compound  space group  theory  remark  result
thallium holmium scandium selenide (Tl$_3$Ho$_2$ScSe$_6$)  C2/m  r2SCAN+rVV10 shifted to the HSE06 gap  4f levels left out  calculated onset above band gap 1.11 eV; onset of direct absorption at 10 per μm 3.18 eV; direct absorption at 589 nm 0.067 per μm; efficiency of an ideal solar cell 0.5 μm thick by direct absorption 7.5 %
NaAgP2O6  C2/c  DFT (r2SCAN)  -  electron mass (at 15° from the normal to the bc plane) 0.49 m_e; electron mass (along b) 0.55 m_e; electron mass (at 15° from c) 0.61 m_e
VNi9Ge2  P4/mmm  DFT (r2SCAN)  -  volume 11 Å³ per atom
C$_{13}$H$_{28}$N$_2$O$_{13}$  P1  r2SCAN+rVV10  -  mean electron effective mass 2.30 electron masses
Sc-Ru-Ir compound Sc$_4$RuIr$_3$  I4/mmm  DFT (r2SCAN)  -  formation energy -1.0 eV per atom
Ba-Rh-Ga compound BaRhGa$_2$  Cmcm  DFT (r2SCAN)  -  permittivity at 633 nm (ε1) -5.1; permittivity at 633 nm (ε2) 9.8
Ti-Nb-Mn compound Ti$_4$NbMn$_5$  P4/mmm  DFT (r2SCAN)  -  interband ε2 (3 eV) 23; interband ε2 (5 eV) 12
BaMgAuSn2  I-4m2  DFT (r2SCAN)  -  quadrupole coupling size (Mg) 4.69 MHz; highest NQR line (Mg) 1.41 MHz; field gradient Vzz (Sn) -16.4 ×10²¹ V/m²; field gradient's asymmetry (Sn) 0.37
Ti2PdAl3  P63/mmc  DFT (r2SCAN)  -  permittivity at 633 nm (ε1) -0.91; permittivity at 633 nm (ε2) 23
Nd-Ni-Cd compound Nd$_2$Ni$_2$Cd  P4/mbm  DFT (r2SCAN)  -  shear modulus 28.2 GPa; Young's modulus 74.9 GPa; Poisson ratio 0.33; density 8.06 g/cm³; hydrostatic bulk modulus 72.8 GPa; universal anisotropy index 0.63
GeSb$_4$Te$_6$S  P-3m1  r2SCAN+rVV10  -  mean electron effective mass 0.22 electron masses
Pd-Ga-Bi compound Pd$_4$GaBi$_5$  C2/m  DFT (r2SCAN)  -  width of hyperbolic range 0.00 eV; mean interband ε2 from 800 to 2500 nm 44
potassium zinc sulfide (K$_6$ZnS$_4$)  P6$_3$mc  r2SCAN+rVV10  -  hole mass (in the ab plane) 13 m_e; hole mass (along c) 1.4 m_e
ordered La$_4$Sb$_{2.5}$As$_{0.5}$  I-4  r2SCAN+rVV10  -  bulk modulus 60 GPa
Ba-Mg-Zn-In compound BaMg$_2$ZnIn  I4mm  DFT (r2SCAN)  -  formation energy -0.3 eV per atom
RbPO$_3$ (rubidium metaphosphate)  P2$_1$/c  DFT (r2SCAN)  -  r2SCAN gap without the coupling 6.06 eV
Mg-Zn-Ga compound Mg$_4$ZnGa$_3$  P4/mmm  DFT (r2SCAN)  -  states at the Fermi level 0.32 per eV per atom
Cu-Ag-Au compound Cu$_3$Ag$_2$Au$_3$  Immm  DFT (r2SCAN)  -  elastic constant (C11) 144 GPa; elastic constant (C12) 135 GPa; elastic constant (C13) 131 GPa; elastic constant (C22) 188 GPa; elastic constant (C23) 105 GPa; elastic constant (C33) 181 GPa
C$_{16}$H$_{16}$BrNO  P2$_1$  r2SCAN+rVV10  -  quadrupole coupling size (N) 3.22 MHz; highest NQR line (N) 2.74 MHz; field gradient Vzz (Br) 74.9 ×10²¹ V/m²; field gradient's asymmetry (Br) 0.08; quadrupole coupling size (Br) 559 MHz; highest NQR line (Br) 280 MHz
Li-Pd-Cd compound LiPdCd  P3m1  DFT (r2SCAN)  -  mean Bader basin volume (Li) 3.4 Å³; mean Bader basin volume (Pd) 23.1 Å³; mean Bader basin volume (Cd) 21.0 Å³
Mg-Ir-In compound MgIr$_3$In$_2$  P4/mmm  DFT (r2SCAN)  -  states at Fermi level with spin-orbit coupling 0.21 per eV per atom
C$_8$H$_7$BrN$_2$  P2$_1$/c  r2SCAN+rVV10  -  electrons per atom (filled shells, C 2p) 2.7; band centre from the valence band top (filled shells, C 2p) -5.22 eV; electrons per atom (filled shells, H 1s) 0.7; band centre from the valence band top (filled shells, H 1s) -5.92 eV; electrons per atom (filled shells, N 2p) 3.4; band centre from the valence band top (filled shells, N 2p) -4.84 eV
Cu2Nb3S6  P3m1  r2SCAN+rVV10  -  magnetisation 0.009 T; spin polarisation at Fermi level -8 %
hafnium copper silicide (HfCuSi)  P4/nmm  DFT (r2SCAN)  -  mean Bader charge (Hf) 1.42 e; mean Bader charge (Cu) -0.29 e; mean Bader charge (Si) -1.13 e
KCo$_2$SbCl$_8$  R-3  r2SCAN+U+rVV10  -  mean Bader charge (K) 0.91 e; mean Bader charge (Co) 1.22 e; mean Bader charge (Sb) 1.72 e; mean Bader charge (Cl) -0.63 e
cesium rubidium vanadium chloride (Cs$_2$RbVCl$_6$)  Fm-3m  r2SCAN+U+rVV10  -  formation energy -2.0 eV per atom
ZnZrF$_6$ (zinc hexafluorozirconate)  Fm-3m  DFT (r2SCAN)  -  energy above hull 19 meV/atom; cohesive energy 5.04 eV/atom; density 3.44 g/cm³
Sc-Al compound Sc$_5$Al$_3$  I4/mmm  DFT (r2SCAN)  -  resistivity times mean free path along worst axis 49.6 ×10⁻¹⁶ Ω m²
nickel aluminum silicide (Ni$_3$AlSi)  C2/m  DFT (r2SCAN)  -  colour CIELAB (L*) 73; colour CIELAB (a*) 5; colour CIELAB (b*) 3; colour CIELAB (C*) 6
La-Ni-Al compound LaNi$_6$Al$_6$  Immm  DFT (r2SCAN)  -  mean Bader charge (La) 1.21 e; mean Bader charge (Ni) -1.31 e; mean Bader charge (Al) 1.11 e
calcium platinum antimonide (CaPtSb)  Pnma  DFT (r2SCAN)  -  bulk modulus 91 GPa
V-Ru-Pt compound V$_4$Ru$_4$Pt$_5$  I4/m  DFT (r2SCAN)  -  states at the Fermi level 0.77 per eV per atom